Calculated properties

## zinc tin oxide (Zn2Sn3O8) (No. 186), neutral Zn vacancy (V_Zn) (4-fold site), supercell of 26 atoms
DFT-PBEsol results
mean outward displacement of first-shell atoms from the defect site: 0.101 Å
max. displacement of host atoms: 0.138 Å

## HfZrC2 (R-3m), (10-10) surface, 5.7 Å film
DFT-PBE results
remark: doubtful: it includes the strain energy of another functional's geometry
surface energy γ: 3.80 J m-2

## Mg3HgTe4 (P-43m)
RPBE results
mixing energy relative to MgTe and HgTe in the F-43m structure: 0.563 meV per atom

## hafnium niobium zirconium oxide (HfNbZr2O8) (No. 42), neutral H interstitial (H_i), supercell of 24 atoms
DFT-PBEsol results
max. displacement of host atoms: 0.688 Å

## Ag8SO3 (F-43m)
SevenNet-l3i5+D3(BJ) (machine-learned potential) results
remark: doubtful: the cell and its end members may not have kept one structure
mixing energy relative to Ag2O and Ag2S in the Pn-3m structure: 57.05 meV per atom

## vanadium molybdenum rhenium sulfide (VMo2ReS8), two-dimensional structure
PET-OMat-S (machine-learned potential) results
remark: doubtful
ΔE_mix vs. isostructural 2D Mo3ReS8 and 2D V3ReS8: -21.25 meV per atom

## B6P5N (No. 8), S-on-P substitution (S_P) (site 3 of 3), doped with 6.67% sulfur
DFT (r2SCAN) results
cell parameter a: 5.367 Å
unit cell dimension b: 9.321 Å
unit-cell parameter c: 5.360 Å
average distance from the impurity site to the 4 nearest atoms: 1.990 Å
ΔV_atom/V_atom: -0.116 %

## GeSSe (No. 156), N-on-S substitution (N_S), on 1 of 9 sublattice sites
PBE+D3(BJ) results
substitution energy: 2.42 eV

## NaLi5P2 (P3m1), (11-20) surface, 4.3 Å film
hybrid DFT (HSE06) results
ionization energy: 3.19 eV

## intermetallic Ag2Cu2Al (No. 107)
DFT-PBEsol results
formation enthalpy: -0.06 eV/atom

## Cd2Zn2SeS3 (No. 42)
DFT-PBEsol results
electron effective mass m*: 0.12 mₑ

## titanium molybdenum nitride (TiMoN2) (No. 156)
DFT (r2SCAN) results
remark: doubtful: it includes the strain energy of another functional's geometry
formation enthalpy: -1.11 eV/atom